Simulation summary

crystal; space group; theory; mean density of states in a window of roughly ±0.4 eV centred on EF [states/eV per atom]
TiIn; No. 74; PBE+SOC; 0.841